DFT results

Task: estimate the r2SCAN+rVV10 result for Hf0.5Zr0.5O2, tetragonal, S.G. P42/nmc, 6.25% of cation sites occupied by Si (cell and ions relaxed to zero stress, single Hf15Zr15Si2O64 SQS cell) (remark: the tetragonal cell is distorted, and is tetragonal only on average; the cell is held, and may deform if free).
Answer: mean Born effective charge on Si atoms 3.88 e, mean Born effective charge on Hf atoms 5.26 e, mean Born effective charge on Zr atoms 5.35 e and mean Born effective charge on O atoms -2.61 e

Task: estimate the ωB97X-D3(BJ) result for the transition state for the gas-phase ligand-exchange reaction SiCl(CH3)3 + AlH3 → SiH(CH3)3 + AlH2Cl (singlet reaction channel).
Answer: distance between the Si and Cl atoms of the bond being broken 2.48 Å, Mayer bond index of the breaking Si···Cl bond 0.49, distance between the Al and H atoms of the bond being broken 1.65 Å, Mayer bond index of the breaking Al···H bond 0.50, length of the forming Si–H bond 1.76 Å and Si–H Mayer bond order (forming bond) 0.41

Q: What does ωB97M-V//r2SCAN+rVV10 give for the etch step (*Ge)(*Si)(*SiCl)SiCl + HCl(g) → (*Ge)(*Si)SiCl2 + *SiHCl (HCl breaking the Si-Si dimer bond; Ge in place of one of the site's Si neighbours) on Si(100)-(2×1) surface with every surface dimer terminated by one Cl per atom (1.18 nm^2 surface supercell) (remark: not checked against measurements)?
A: The adsorption energy E_ads prior to reaction, with negative values for exothermic adsorption is -0.15 eV and the energy change from the separated reactants to the product is -0.22 eV.

Q: What does HSE06 hybrid DFT give for interstitial O near the interface of amorphous Al2O3 on amorphous InGaZnO4 (2.3 Å into the amorphous Al2O3 from interface 1, bonded to 1 Al + 1 In + 1 O at charge +1, bonded to 2 Al + 1 In at charge -2) (remark: one site in one model; this method missed its lab check)?
A: The isotropic HFCC (17O) of the atom with the largest spin population, charge state +1 is -54.9 MHz.

Q: What does ωB97M-V//ωB97X-D3(BJ) give for the reaction GeFCl(g) → GeCl(g) + F(g) (remark: not checked against measurements)?
A: The energy required to break the bond at T = 0 K is 5.43 eV.

Task: estimate the rev-vdW-DF2 with HSE06 band edges result for Rh on the Si site in α-Si3N4 (Wyckoff position 6c, 4-fold coordinated by N, mean distance 1.74 Å, elemental reservoirs) (remark: not checked against measurements).
Answer: ΔHf (EF = E_VBM + Eg/2) 6.70 eV and equilibrium charge state for a mid-gap Fermi level -1 e

Q: What does HSE06-D3(BJ)//r2SCAN+rVV10 give for tetrakis(dimethylamido)zirconium adsorbed on model SiOCH: methylated a-SiO2, 2.8 Si-CH3 nm⁻², 1.4 OH nm⁻² (simulation cell cross-section 1.45 nm²) (remark: not checked against measurements; one patch of a glass that a learned potential made; the slab may have a lower form)?
A: The molecular adsorption energy (negative if bound) is -1.28 eV.

Q: What does harmonic transition-state theory on RPBE//rev-vdW-DF2 give for NO* + * → N* + O* on Al/Co-terminated CoAl(110), with * a surface site?
A: The log10(kf/s⁻¹) at 200 °C is 6.5, the log10(kf/s⁻¹) at 300 °C is 7.6, the log10(kf/s⁻¹) at 400 °C is 8.3 and the log₁₀(k_−1/s⁻¹), reverse step, per site with θ = 1 for each reacting adsorbate, T = 300 °C is -6.9.

Task: estimate the r2SCAN meta-GGA result for C-doped Si (Fd-3m, 3.12 at.% substitutional C, 1.5×10²¹ cm⁻³) (periodic neutral impurities, r2SCAN lattice of the undoped host, spin-orbit coupling neglected) (remark: not checked against measurements).
Answer: number of mobile carriers per dopant in the bands of the host 0.00

Q: What does harmonic transition-state theory on r2SCAN+rVV10//rev-vdW-DF2 give for the loss of one I atom from adsorbed AlFI to the Al/Ni-terminated NiAl(110) surface, leaving AlF* and I* (remark: the same calculation in rev-vdW-DF2 missed its lab check on barriers)?
A: The log10(kf/s⁻¹) at 200 °C is 11.1, the log10(kf/s⁻¹) at 300 °C is 11.4, the log10(kf/s⁻¹) at 400 °C is 11.6 and the log₁₀(k_−1/s⁻¹), reverse step, per site with θ = 1 for each reacting adsorbate, T = 300 °C is 9.6.

Task: estimate the r2SCAN meta-GGA result for the O impurity in the bcc-Mo Σ3(110) twist GB (A = 0.84 nm² per solute) (remark: this method missed its lab check).
Answer: E_seg at the most stable segregation site, relative to an interstitial site in bulk Mo (negative if bound) -1.50 eV

Task: estimate the RPA@PBEsol//r2SCAN+rVV10 result for HfCl4 on clean Ta-terminated θ-TaN(0001) (1.12 intact molecules per nm²) (remark: not checked against measurements; partly dissociated, with a bond stretched by over 18%; the surface is metastable, as it has a lower form; at best metastable, as a reacted form is lower in r2SCAN+rVV10).
Answer: adsorption energy, defined as E(adsorbate/surface) − E(surface) − E(free adsorbate) -3.23 eV

Task: estimate the ωB97M-V/SMD//B3LYP-D4 result for the second transition state in the aqueous cleavage of the In-O bond of In(OH)2(H2O)-OIn(OH)2(H2O) (a cluster model of In2O3) by HF (3 further explicit waters, etchant at 1 mol/L, a path on which the metal first binds the new group; at this point: In-O breaks).
Answer: In(central)–O(leaving) Wiberg index 0.09, IAO charge on the central In atom 1.63 e and net atomic charge of the leaving O from IAO population analysis -0.91 e

Task: estimate the r2SCAN+rVV10//rev-vdW-DF2 result for the reaction Co(iPr-amd)* → Co* + iPr-amd* on Co(0001) (iPr-amd: N,N'-diisopropylacetamidinate) (remark: the same calculation in rev-vdW-DF2 missed its lab check).
Answer: activation energy (Ea) relative to the adsorbed reactant state 0.55 eV

Task: estimate the PBEsol + Landauer transport result for the Σ21 (541)[-111] symmetric tilt grain boundary in bcc Ta (remark: the same calculation in r2SCAN missed its lab check).
Answer: resistance-area product 0.544 fΩ m², mean electron reflectivity 49.0 % and specific Landauer conductance (per unit area) 0.8999 ×10¹⁵ S/m²

Q: What does r2SCAN meta-GGA give for Sn-doped polar orthorhombic Hf0.5Zr0.5O2 (Pca2₁) with Sn on 12.5% of cation sites (cell and ions relaxed to zero stress, single Hf14Zr14Sn4O64 SQS cell)?
A: The mean static k value at fixed strain is 23.8, the long-axis (a) static dielectric constant, strain-clamped is 19.3, the ε22^S (static) is 25.2 and the low-frequency dielectric constant along [001], the polar axis, at constant strain is 27.0.

Task: estimate the DFT (PBEsol) result for Ni_4 cluster on the clean MgO(100) surface (most stable configuration found, no reaction with the surface) (remark: the same calculation in r2SCAN+rVV10 missed its lab check).
Answer: energy gain per atom on clustering of isolated adatoms (positive if clustering is favorable) 1.17 eV, detachment energy of one atom to an isolated adatom 1.60 eV, energy per atom relative to the bulk metal 2.20 eV, average binding energy per atom of the supported cluster, free-atom reference (positive = bound) 3.26 eV and splitting energy into 2-atom + 2-atom adsorbed clusters 2.12 eV

Q: What does r2SCAN + T-matrix and Boltzmann transport give for substitutional Pd in cubic diamond (C) (q = -1, 3 unpaired spins, without phonon-carrier scattering) (remark: this method missed its lab check on dopants that give free carriers; leaves out scattering by the defect's spin or reorientation)?
A: The lattice thermal conductivity κL (300 K, 1e17 defects/cm³) is 2310 W m⁻¹ K⁻¹, the lattice thermal conductivity at 300 K for a defect concentration of 1 × 10¹⁸ cm⁻³ is 2160 W m⁻¹ K⁻¹, the lattice thermal conductivity at 300 K for a defect concentration of 1 × 10¹⁹ cm⁻³ is 1510 W m⁻¹ K⁻¹ and the phonon thermal conductivity at 300 K and a defect density of 1 × 10²⁰ cm⁻³ is 501 W m⁻¹ K⁻¹.

Q: What does PBE0-D3(BJ)//ωB97X-D3(BJ) give for the electron-induced loss of a singly charged hydrogen cation from gas-phase GaH3(OH2) leaving neutral GaH2(OH2) and 2 free electrons (remark: not checked against measurements)?
A: The minimum energy thermochemically required for the reaction at 0 K is 17.00 eV.

Task: estimate the PBEsol at r2SCAN's lattice result for F on O's site next to N on O's site in wurtzite ZnO [P63mc] (charge 0, Cs symmetry).
Answer: average distance between the defect N and its 4 neighbouring Zn atoms in a supercell of 72 lattice sites sampled at a single k-point 1.903 Å and average distance between the defect F and its 3 neighbouring Zn atoms in a supercell of 72 lattice sites sampled at a single k-point 2.139 Å

Task: estimate the DD-PBE0 result for H_i in a melt-quenched a-InGaZnO4 model, dT/dt = -3 K/ps during the quench (model 2 (168 atoms/cell), Fermi level at EC, reservoir ½H2) (remark: a learned potential made the glass; the activation energy is too high, to judge by measurements).
Answer: ΔEf(min) + ΔEm(long-range) for charge state +1 0.89 eV

Task: estimate the PBE0-D3(BJ)/SMD//B3LYP-D4 with no outer waters result for the aqueous conversion of [Cu(NO3)(OH)(H2O)3] (square pyramidal, doublet, ligand bound by 1 O) to [Cu(NO3)(OH)(H2O)2] (square planar, doublet, ligand bound by 1 O) (balanced by liquid water; ligand, in any protonation state: nitrate) (remark: not checked against measurements).
Answer: ΔG° at 25 °C 1.5 kJ/mol

Task: estimate the harmonic transition-state theory on r2SCAN+rVV10//rev-vdW-DF2 result for the elementary step SiHF3* + * → SiHF2* + F* on Ru(0001) (remark: the same calculation in rev-vdW-DF2 missed its lab check on barriers; the path may rise further; it probably has a faster way to split; only an estimate, as no saddle converged).
Answer: log10(kf/s⁻¹) at 200 °C 6.0, log10(kf/s⁻¹) at 300 °C 7.1, log10(kf/s⁻¹) at 400 °C 7.8, log₁₀(k_−1/s⁻¹), reverse step, per site with θ = 1 for each reacting adsorbate, T = 300 °C -0.6 and log10 of the reaction probability per gas-surface collision at 300 °C -5.4

Task: estimate the optB88-vdW//rev-vdW-DF2 result for CH3CC* → CH2CC* + H* on the Si-terminated NiSi2(111) surface (remark: the same calculation in rev-vdW-DF2 missed its lab check).
Answer: activation energy (Ea) relative to the adsorbed reactant state 1.23 eV